Calculated properties

Compound  Case  Theory  Remark  Result
w-GaN:Lu with Lu at 33.3% of cation sites  (0001) film at +1% biaxial strain, one quasi-random Ga32Lu16N48 cell, single domain  DFT (PBEsol)  not checked against measurements  piezoelectric coefficient e33 2.03 C/m²; piezoelectric coefficient e31 -0.54 C/m²; piezoelectric coefficient e15 -0.22 C/m²; thin-film piezoelectric stress constant e31,f (clamped) -1.69 C/m²
wurtzite-structure Al0.75Sc0.25N with 6.25% cation-site occupancy by hafnium and 2.08% charge-compensating metal-site vacancies  stress-free, one quasi-random Al32Sc12Hf3N48 cell, single domain  r2SCAN meta-GGA  not checked against measurements  piezoelectric coefficient e33 2.66 C/m²; piezoelectric coefficient e31 -0.65 C/m²; piezoelectric coefficient e15 -0.20 C/m²; thin-film piezoelectric stress constant e31,f (clamped) -2.16 C/m²
w-Ga0.75Sc0.25N:La with La at 2.08% of cation sites  stress-free, one quasi-random Ga35Sc12LaN48 cell, single domain  r2SCAN+rVV10  not checked against measurements  piezoelectric coefficient e33 1.57 C/m²; piezoelectric coefficient e31 -0.52 C/m²; piezoelectric coefficient e15 -0.32 C/m²; thin-film piezoelectric stress constant e31,f (clamped) -1.24 C/m²
polar Pca2₁ HfO2 containing Y on 6.25% of cation sites together with compensating O-site vacancies on 1.56% of O sites  (001) film at +1% biaxial strain, one quasi-random Hf30Y2O63 cell, single domain, axis 1 the long one and 3 along the polarization as counted from fluorite  DFT-LDA  not checked against measurements  piezoelectric coefficient e33 -1.64 C/m²; piezoelectric coefficient e31 -1.43 C/m²; piezoelectric coefficient e32 -1.35 C/m²; piezoelectric coefficient e15 -0.23 C/m²; piezoelectric coefficient e24 0.61 C/m²
w-Al0.83Sc0.17N:La with La at 4.17% of cation sites  stress-free, one quasi-random Al38Sc8La2N48 cell, single domain  r2SCAN meta-GGA  not checked against measurements  piezoelectric coefficient e33 1.74 C/m²; piezoelectric coefficient e31 -0.63 C/m²; piezoelectric coefficient e15 -0.37 C/m²; thin-film piezoelectric stress constant e31,f (clamped) -1.35 C/m²
polar Pca2₁ HfO2 containing Gd on 12.5% of cation sites together with compensating O-site vacancies on 3.12% of O sites  (001) film at -2% biaxial strain, one quasi-random Hf28Gd4O62 cell, single domain, axis 1 the long one and 3 along the polarization as counted from fluorite  r2SCAN meta-GGA  not checked against measurements; functionals disagree widely  piezoelectric coefficient e33 -0.30 C/m²
Pca2_1 HfO2:Sn with 3.12% Sn on the cation sublattice and 1.56% uncompensated O vacancies on the O sublattice  stress-free, one quasi-random Hf31SnO63 cell, single domain, axis 1 the long one and 3 along the polarization as counted from fluorite  r2SCAN meta-GGA  not checked against measurements  piezoelectric coefficient e33 -1.17 C/m²; piezoelectric coefficient e31 -1.89 C/m²; piezoelectric coefficient e32 -1.54 C/m²; piezoelectric coefficient e15 -0.33 C/m²; piezoelectric coefficient e24 0.62 C/m²
wurtzite-structure GaN with 18.8% cation-site occupancy by titanium and 6.25% charge-compensating metal-site vacancies  stress-free, one quasi-random Ga36Ti9N48 cell, single domain  DFT-LDA  not checked against measurements  piezoelectric coefficient e33 1.12 C/m²; piezoelectric coefficient e31 -0.34 C/m²; piezoelectric coefficient e15 -0.19 C/m²; thin-film piezoelectric stress constant e31,f (clamped) -0.72 C/m²
w-AlN:B with B at 4.17% of cation sites  (0001) film at -1% biaxial strain, one quasi-random Al46B2N48 cell, single domain  r2SCAN meta-GGA  not checked against measurements  piezoelectric coefficient e33 1.23 C/m²; piezoelectric coefficient e31 -0.61 C/m²; piezoelectric coefficient e15 -0.33 C/m²; thin-film piezoelectric stress constant e31,f (clamped) -0.93 C/m²
polar Pca2₁ Hf0.5Zr0.5O2 containing Co on 9.38% of cation sites together with compensating O-site vacancies on 4.69% of O sites  stress-free, one quasi-random Zr15Hf14Co3O61 cell, single domain, axis 1 the long one and 3 along the polarization as counted from fluorite  HSE06 hybrid DFT  not checked against measurements  piezoelectric coefficient e33 -0.68 C/m²; piezoelectric coefficient e31 -0.05 C/m²; piezoelectric coefficient e32 -0.92 C/m²; piezoelectric coefficient e15 0.20 C/m²; piezoelectric coefficient e24 0.85 C/m²
polar Pca2₁ phase of ZrO2 with 12.5 cat.% V and N on 6.25% of anion sites  stress-free, one quasi-random Zr28V4O60N4 cell, single domain, axis 1 the long one and 3 along the polarization as counted from fluorite  r2SCAN meta-GGA  not checked against measurements; the polar phase is strongly distorted; a more distorted form of the stress-free polar phase is lower  piezoelectric coefficient e33 -1.55 C/m²; piezoelectric coefficient e31 -2.09 C/m²; piezoelectric coefficient e32 -1.30 C/m²; piezoelectric coefficient e15 -0.32 C/m²; piezoelectric coefficient e24 0.82 C/m²
polar Pca2₁ phase of HfO2 with 12.5 cat.% Y and F on 6.25% of anion sites  stress-free, one quasi-random Hf28Y4O60F4 cell, single domain, axis 1 the long one and 3 along the polarization as counted from fluorite  DFT (PBEsol)  not checked against measurements  piezoelectric coefficient e33 -1.08 C/m²; piezoelectric coefficient e31 -1.09 C/m²; piezoelectric coefficient e32 -1.14 C/m²; piezoelectric coefficient e15 -0.13 C/m²; piezoelectric coefficient e24 0.63 C/m²
Mg and Hf co-doped wurtzite AlN (4.17% and 4.17% of cation sites, respectively)  stress-free, one quasi-random Al44Mg2Hf2N48 cell, single domain  r2SCAN meta-GGA  not checked against measurements  piezoelectric coefficient e33 1.65 C/m²; piezoelectric coefficient e31 -0.61 C/m²; piezoelectric coefficient e15 -0.30 C/m²; thin-film piezoelectric stress constant e31,f (clamped) -1.14 C/m²
polar Pca2₁ Hf0.5Zr0.5O2 containing Lu on 6.25% of cation sites together with compensating O-site vacancies on 1.56% of O sites  (111) film at 0% biaxial strain, one quasi-random Hf15Zr15Lu2O63 cell, single domain, axis 1 the long one and 3 along the polarization as counted from fluorite  DFT-LDA  not checked against measurements  piezoelectric coefficient e33 -1.36 C/m²; piezoelectric coefficient e31 -0.88 C/m²; piezoelectric coefficient e32 -1.37 C/m²; piezoelectric coefficient e15 -0.09 C/m²; piezoelectric coefficient e24 0.74 C/m²
HfO2:(Lu,Nb) in the polar Pca2₁ phase, on 3.12% and 3.12% of cation sites respectively  stress-free, one quasi-random Hf30LuNbO64 cell, single domain, axis 1 the long one and 3 along the polarization as counted from fluorite  r2SCAN meta-GGA  not checked against measurements  piezoelectric coefficient e33 -1.28 C/m²; piezoelectric coefficient e31 -1.97 C/m²; piezoelectric coefficient e32 -1.50 C/m²; piezoelectric coefficient e15 -0.31 C/m²; piezoelectric coefficient e24 0.65 C/m²
polar Pca2₁ HfO2 containing Ca on 3.12% of cation sites together with compensating O-site vacancies on 1.56% of O sites  (111) film at +2% biaxial strain, one quasi-random Hf31CaO63 cell, single domain, axis 1 the long one and 3 along the polarization as counted from fluorite  r2SCAN+rVV10  not checked against measurements  piezoelectric coefficient e33 -1.25 C/m²; piezoelectric coefficient e31 -2.08 C/m²; piezoelectric coefficient e32 -1.58 C/m²; piezoelectric coefficient e15 -0.37 C/m²; piezoelectric coefficient e24 0.59 C/m²
La,Sc-codoped polar orthorhombic (Pca2_1) Hf0.5Zr0.5O2 with La on 3.12% and Sc on 3.12% of the cation sites and compensating vacancies on 1.56% of the O sites  stress-free, one quasi-random Hf15Zr15LaScO63 cell, single domain, axis 1 the long one and 3 along the polarization as counted from fluorite  DFT-LDA  not checked against measurements  piezoelectric coefficient e33 -1.63 C/m²; piezoelectric coefficient e31 -1.07 C/m²; piezoelectric coefficient e32 -1.64 C/m²; piezoelectric coefficient e15 -0.14 C/m²; piezoelectric coefficient e24 0.68 C/m²
La,Ge-codoped polar orthorhombic (Pca2_1) ZrO2 with La on 12.5% and Ge on 6.25% of the cation sites and compensating vacancies on 3.12% of the O sites  stress-free, one quasi-random Zr26La4Ge2O62 cell, single domain, axis 1 the long one and 3 along the polarization as counted from fluorite  r2SCAN+rVV10  not checked against measurements; the polar phase is strongly distorted; a more distorted form of the stress-free polar phase is lower  piezoelectric coefficient e33 -0.63 C/m²; piezoelectric coefficient e31 -0.67 C/m²; piezoelectric coefficient e32 -0.76 C/m²; piezoelectric coefficient e15 0.10 C/m²; piezoelectric coefficient e24 1.01 C/m²
Hf0.5Zr0.5O2:(La,Ta) in the polar Pca2₁ phase, on 12.5% and 12.5% of cation sites respectively  stress-free, one quasi-random Hf12Zr12La4Ta4O64 cell, single domain, axis 1 the long one and 3 along the polarization as counted from fluorite  DFT-LDA  not checked against measurements  piezoelectric coefficient e33 -2.12 C/m²; piezoelectric coefficient e31 -2.53 C/m²; piezoelectric coefficient e32 -1.61 C/m²; piezoelectric coefficient e15 -0.12 C/m²; piezoelectric coefficient e24 1.09 C/m²
polar orthorhombic (Pca21) Hf0.5Zr0.5O2 with Ca on 3.12% of the cation sites and compensating vacancies on 1.56% of the O sites  (111) film at -1% biaxial strain, one quasi-random Zr16Hf15CaO63 cell, single domain, axis 1 the long one and 3 along the polarization as counted from fluorite  r2SCAN meta-GGA  not checked against measurements  piezoelectric coefficient e33 -1.35 C/m²; piezoelectric coefficient e31 -1.30 C/m²; piezoelectric coefficient e32 -1.61 C/m²; piezoelectric coefficient e15 -0.19 C/m²; piezoelectric coefficient e24 0.66 C/m²
w-AlN:Sc with Sc at 25% of cation sites  (0001) film at 0% biaxial strain, one quasi-random Al36Sc12N48 cell, single domain  r2SCAN meta-GGA  not checked against measurements  piezoelectric coefficient e33 2.17 C/m²; piezoelectric coefficient e31 -0.69 C/m²; piezoelectric coefficient e15 -0.25 C/m²; thin-film piezoelectric stress constant e31,f (clamped) -1.79 C/m²
polar Pca2₁ HfO2 containing Ba on 6.25% of cation sites together with compensating O-site vacancies on 3.12% of O sites  (001) film at +2% biaxial strain, one quasi-random Hf30Ba2O62 cell, single domain, axis 1 the long one and 3 along the polarization as counted from fluorite  DFT (PBEsol)  not checked against measurements  piezoelectric coefficient e33 -2.14 C/m²; piezoelectric coefficient e31 -3.06 C/m²; piezoelectric coefficient e32 -2.37 C/m²; piezoelectric coefficient e15 -0.91 C/m²; piezoelectric coefficient e24 0.15 C/m²
HfO2:(La,Nb) in the polar Pca2₁ phase, on 3.12% and 3.12% of cation sites respectively  stress-free, one quasi-random Hf30LaNbO64 cell, single domain, axis 1 the long one and 3 along the polarization as counted from fluorite  r2SCAN+rVV10  not checked against measurements  piezoelectric coefficient e33 -1.51 C/m²; piezoelectric coefficient e31 -1.82 C/m²; piezoelectric coefficient e32 -1.50 C/m²; piezoelectric coefficient e15 -0.25 C/m²; piezoelectric coefficient e24 0.68 C/m²
w-AlN:Sc with Sc at 33.3% of cation sites  (0001) film at -3% biaxial strain, one quasi-random Al32Sc16N48 cell, single domain  r2SCAN+rVV10  not checked against measurements  piezoelectric coefficient e33 1.49 C/m²; piezoelectric coefficient e31 -0.79 C/m²; piezoelectric coefficient e15 -0.48 C/m²; thin-film piezoelectric stress constant e31,f (clamped) -1.50 C/m²
Zn and Zr co-doped wurtzite Al0.75Sc0.25N (8.33% and 8.33% of cation sites, respectively)  stress-free, one quasi-random Al28Sc12Zr4Zn4N48 cell, single domain  r2SCAN+rVV10  not checked against measurements  piezoelectric coefficient e33 2.60 C/m²; piezoelectric coefficient e31 -0.72 C/m²; piezoelectric coefficient e15 -0.29 C/m²; thin-film piezoelectric stress constant e31,f (clamped) -2.39 C/m²
wurtzite Al0.75Sc0.25N:Ca (18.8% of cation sites) with compensating N vacancies (6.25% of N sites)  stress-free, one quasi-random Al27Sc12Ca9N45 cell, single domain  r2SCAN+rVV10  not checked against measurements  piezoelectric coefficient e33 2.76 C/m²; piezoelectric coefficient e31 -0.47 C/m²; piezoelectric coefficient e15 -0.20 C/m²; thin-film piezoelectric stress constant e31,f (clamped) -2.47 C/m²
wurtzite AlN with P on 2.08% of the anion sites  stress-free, Al48PN47 cell, single domain  r2SCAN+rVV10  not checked against measurements  piezoelectric coefficient e33 1.50 C/m²; piezoelectric coefficient e31 -0.58 C/m²; piezoelectric coefficient e15 -0.31 C/m²; thin-film piezoelectric stress constant e31,f (clamped) -1.00 C/m²
In and La co-doped wurtzite AlN (8.33% and 8.33% of cation sites, respectively)  stress-free, one quasi-random Al40In4La4N48 cell, single domain  r2SCAN+rVV10  not checked against measurements  piezoelectric coefficient e33 1.46 C/m²; piezoelectric coefficient e31 -0.58 C/m²; piezoelectric coefficient e15 -0.48 C/m²; thin-film piezoelectric stress constant e31,f (clamped) -1.06 C/m²
Sr and Sn co-doped wurtzite GaN (4.17% and 4.17% of cation sites, respectively)  stress-free, one quasi-random Ga44Sr2Sn2N48 cell, single domain  DFT (PBEsol)  not checked against measurements  piezoelectric coefficient e33 0.80 C/m²; piezoelectric coefficient e31 -0.42 C/m²; piezoelectric coefficient e15 -0.32 C/m²; thin-film piezoelectric stress constant e31,f (clamped) -0.65 C/m²
polar orthorhombic (Pca21) Hf0.5Zr0.5O2 with Gd on 6.25% of the cation sites and compensating vacancies on 1.56% of the O sites  (111) film at +1% biaxial strain, one quasi-random Hf15Zr15Gd2O63 cell, single domain, axis 1 the long one and 3 along the polarization as counted from fluorite  DFT (PBEsol)  not checked against measurements  piezoelectric coefficient e33 -1.25 C/m²; piezoelectric coefficient e31 -1.57 C/m²; piezoelectric coefficient e32 -1.58 C/m²; piezoelectric coefficient e15 -0.25 C/m²; piezoelectric coefficient e24 0.71 C/m²
wurtzite AlN with Ca on 8.33% of the cation sites and Zr on 8.33% of the cation sites  (0001) film at +2% biaxial strain, one quasi-random Al40Ca4Zr4N48 cell, single domain  DFT (PBEsol)  not checked against measurements  piezoelectric coefficient e33 2.40 C/m²; piezoelectric coefficient e31 -0.59 C/m²; piezoelectric coefficient e15 -0.23 C/m²; thin-film piezoelectric stress constant e31,f (clamped) -1.82 C/m²
In and Lu co-doped wurtzite AlN (4.17% and 4.17% of cation sites, respectively)  stress-free, one quasi-random Al44In2Lu2N48 cell, single domain  HSE06 hybrid DFT  not checked against measurements  piezoelectric coefficient e33 1.58 C/m²; piezoelectric coefficient e31 -0.62 C/m²; piezoelectric coefficient e15 -0.33 C/m²; thin-film piezoelectric stress constant e31,f (clamped) -1.13 C/m²